amorphous SiO2 with an OH coverage of 4.1 nm⁻², etch step (*O)3SiF + HF(g) → (*O)2SiF2 + *OH (HF breaking the Si-O back bond, with a neighbouring group of the surface as the proton's relay), site with one Si atom initially bonded to one F (1.58 Å) and three O (1.60, 1.61, 1.63 Å), 1.45 nm² surface cell by transition-state theory on rev-vdW-DF2//r2SCAN+rVV10 (remark: r2SCAN+rVV10 missed its lab check on barriers; one patch of a glass that a learned potential made; one site of one small amorphous model; the reference surface relaxed to a lower form; the surface is metastable, as it has a lower form) -> log10 of the rate per empty site in s⁻¹ for gas-phase reactant at 1 Torr crossing the barrier at 25 °C -2.4, log10 of the rate per empty site in s⁻¹ for gas-phase reactant at 1 Torr crossing the barrier at 250 °C -0.5, log10 of the rate per empty site in s⁻¹ for gas-phase reactant at 1 Torr crossing the barrier at 600 °C 0.5, base-10 logarithm of the forward rate constant in s⁻¹ at 25 °C, with the adsorbed state as the initial state -0.4, base-10 logarithm of the forward rate constant in s⁻¹ at 250 °C, with the adsorbed state as the initial state 5.0, base-10 logarithm of the forward rate constant in s⁻¹ at 600 °C, with the adsorbed state as the initial state 7.8